Calculated properties

| formula | symmetry | case | functional | remark | result |
|---|---|---|---|---|---|
| Cs2TaF2Br4 | C2/m | - | WC | - | density of states within about 0.2 eV of the Fermi level 0.513 states/eV per atom |
| V2Pt | I4/mmm | (001) facet, 11.8 Å thick film | hybrid DFT (HSE06) | - | density of states within about 0.2 eV of the Fermi level 0.932 states/eV per atom |
| CaYCu2Ga4 | Amm2 | (110) facet, 3.6 Å thick film | DFT-PBEsol | - | density of states within about 0.2 eV of the Fermi level 0.571 states/eV per atom |
| MgAuIn | F-43m | (110) facet, 6.8 Å thick film | hybrid DFT (HSE06) | - | density of states within about 0.2 eV of the Fermi level 0.490 states/eV per atom |
| CaFeCoC2 | I-4m2 | - | hybrid DFT (HSE06) | - | density of states within about 0.2 eV of the Fermi level 0.199 states/eV per atom |
| Ta2Mo | P4/nmm | (001) facet, 9.8 Å thick film | DFT (LDA) | - | density of states within about 0.2 eV of the Fermi level 1.204 states/eV per atom |
| CuAl2Se4 | I-42m | (101) facet, 19.1 Å thick film | optB86b-vdW | - | density of states within about 0.2 eV of the Fermi level 0.686 states/eV per atom |
| ordered Hf0.8Zr0.2C | I4/m | (110) facet, 15.5 Å thick film | DFT-PBEsol | - | density of states within about 0.2 eV of the Fermi level 0.141 states/eV per atom |
| PdAgSn4 | P4/mmm | (101) facet, 7.6 Å thick film | rev-vdW-DF2 | doubtful | density of states within about 0.2 eV of the Fermi level 0.380 states/eV per atom |
| FeCoNi3 | R3m | (11-20) surface, 4.9 Å film | DFT-PBEsol | - | density of states within about 0.2 eV of the Fermi level 1.276 states/eV per atom; spin polarisation near the Fermi level -71.80 %; largest spin moment on one atom 2.968 μB |
| IrAl3 | P42/mnm | (100) facet, 16.3 Å thick film | DFT (r2SCAN) | - | density of states within about 0.2 eV of the Fermi level 0.328 states/eV per atom |
| Mg2PtPd3 | Cmmm | (010) facet, 6.1 Å thick film | optPBE-vdW | - | density of states within about 0.2 eV of the Fermi level 0.801 states/eV per atom |
| FeAl6Ge2 | P-62m | (10-10) facet, 17.5 Å thick film | WC | - | density of states within about 0.2 eV of the Fermi level 0.268 states/eV per atom |
| SrMg2Ag | Cmcm | - | DFT (r2SCAN) | - | density of states within about 0.2 eV of the Fermi level 0.529 states/eV per atom |
| CoPdNi2 | P4/mmm | - | rVV10 | - | density of states within about 0.2 eV of the Fermi level 1.118 states/eV per atom; mean Fermi velocity 3.049 10⁵ m/s; spin polarisation near the Fermi level -65.79 %; largest spin moment on one atom 1.759 μB |
| ordered InP0.5Sb0.5 | P21/m | (010) facet, 11.0 Å thick film | WC | - | density of states within about 0.2 eV of the Fermi level 0.417 states/eV per atom |